First-principles data

Q: What does PET-MAD-S 1.6 (machine-learned potential) give for rubidium thioarsenate in I-43m?
A: The lowest optical phonon at the zone centre (negative if imaginary) is 46.55 cm⁻¹.

Task: estimate the MACE-MPA-0 (machine-learned potential) result for UNi2Si2 in P4/nmm (remark: not the ground state).
Answer: lowest optical phonon at the zone centre (negative if imaginary) 61.69 cm⁻¹

Q: What does PET-OMat-S (machine-learned potential) give for SnGe3 in P-4m2?
A: The lowest optical phonon at the zone centre (negative if imaginary) is 55.81 cm⁻¹.

Task: estimate the SevenNet-0 (machine-learned potential) result for Ca2MoO5 in C2.
Answer: lowest optical phonon at the zone centre (negative if imaginary) 149.0 cm⁻¹

Task: estimate the MACE-MPA-0 (machine-learned potential) result for ErPS4 in I41/amd.
Answer: lowest optical phonon at the zone centre (negative if imaginary) -33.65 cm⁻¹

Task: estimate the SevenNet-0 (machine-learned potential) result for Ti2V3Rh in R-3m.
Answer: lowest optical phonon at the zone centre (negative if imaginary) 52.97 cm⁻¹

Task: estimate the PET-MAD-S 1.6 (machine-learned potential) result for InCuGaF6 in P312.
Answer: lowest optical phonon at the zone centre (negative if imaginary) 59.80 cm⁻¹

Task: estimate the MACE-MPA-0 (machine-learned potential) result for CoPd5 in C2/m.
Answer: lowest optical phonon at the zone centre (negative if imaginary) 73.52 cm⁻¹